Calculations on a neutral W monovacancy (V_W) in Be12W (space group I4/mmm, No. 139) (52 atoms per supercell) with OFR2 yield a DOS near EF (about ±0.4 eV) of 0.166 states/eV per atom.
Calculations on a Li atom occupying a Ni lattice site (Li_Ni) (next to 4 Ni and 8 Pt) in CrPt4Ni3 (space group C2/m, No. 12) (1 in every 12 substituted) with PBEsol (remark: doubtful: it relaxed to a cell whose proportions differ from the given one's by over 8%) yield a DOS near EF (about ±0.4 eV) of 1.330 states/eV per atom, a spin polarization ratio near the Fermi energy of 8.46 %, a total spin magnetic moment of the cell of 13.5 μ_B and a largest local spin magnetic moment μ_spin of 2.163 μ_B.
Calculations on Ta3CuPd (space group Fmm2, No. 42) with PBEsol (remark: doubtful: it relaxed to a cell whose proportions differ from the given one's by over 8%) yield a DOS near EF (about ±0.4 eV) of 0.684 states/eV per atom and a mixing energy relative to Ta3Pd2 and Ta3Cu2 in the I4/mmm structure of -25.77 meV per atom.
Calculations on Cu2GeSeTe2 (space group Cm, No. 8) with HSE12s yield a DOS near EF (about ±0.4 eV) of 0.168 states/eV per atom.
Calculations on a Ti atom occupying a Nb lattice site (Ti_Nb) in NbSi2 (space group P3_112, No. 151) (1 in every 9 substituted) with r²SCAN+SOC yield a DOS near EF (about ±0.4 eV) of 0.297 states/eV per atom.
Calculations on a Si atom occupying a Ge lattice site (Si_Ge) in SrLaAuGe (space group F-43m, No. 216) (1 in every 8 substituted) with r2SCAN yield a DOS near EF (about ±0.4 eV) of 0.271 states/eV per atom.
Calculations on TaNbMo2 (space group P4/mmm, No. 123) with TM yield a DOS near EF (about ±0.4 eV) of 0.719 states/eV per atom.
Calculations on Sr3RhIn3Sn2 (space group P31m, No. 157) with N12 (remark: doubtful: the average over energy may be far from the value at the Fermi level itself, and can even change the other way) yield a DOS near EF (about ±0.4 eV) of 0.570 states/eV per atom.